* LiCdInSe3 (Cm), +1.2% biaxial strain in the (001) plane: DFT-PBEsol lowest Γ-point phonon frequency excluding acoustic modes (imaginary reported as negative) 45.69 1/cm